Computed values

According to vdW-DF-C09, a selenium-for-tellurium substitution (Se_Te) in Ca3 N1 Te1 [R3̄m] (substituted fraction x = 1/7) has a DOS near EF (about ±0.4 eV) of 0.426 states/eV per atom. According to GGA-PBEsol, a neutral B interstitial in BaPtCu [P-6m2] (24-atom cell, from the pure elements) has an energy of formation of 1.2 eV. According to optB88-vdW, a silver-for-strontium substitution (Ag_Sr) in SrCuO₂ (strontium copper oxide) [Cmcm] (substituted fraction x = 1/8) (remark: doubtful: it includes the strain energy of another functional's geometry) has a ΔE_sub of 5.7 eV. At the r2SCAN+rVV10 level, a neutral vacancy on the tantalum sublattice (V_Ta) in Br1 Cl2 O1 Ta1 [C2/m] (30-atom supercell, elemental reference states) shows an energy of formation of 11.5 eV. At the PET-OMat-S (machine-learned potential) level, a neutral Se interstitial in ZrReSe4 [P-1] (36-atom cell, from the pure elements) (remark: doubtful: it includes the strain energy of another functional's geometry) shows an energy of formation of 1.9 eV. According to DFT-LDA, a thin (001)-oriented layer of intermetallic Ta₄Mo (roughly 8 Å in thickness, a {100} face of the cubic parent, outermost tantalum substituted with niobium) has a DOS near EF (about ±0.2 eV) of 1.165 states/eV per atom. According to r²SCAN, a cadmium-for-germanium substitution (Cd_Ge) in Hf₄Co₇Ge₆ (hafnium cobalt germanide) [Im3̄m] (with 8.33% cadmium) has a DOS near EF (about ±0.4 eV) of 0.379 states/eV per atom. According to r²SCAN, a ruthenium-for-cobalt substitution (Ru_Co) in C15 TaCo₂ (substituted fraction x = 1/16) has a ΔE_sub of -0.1 eV.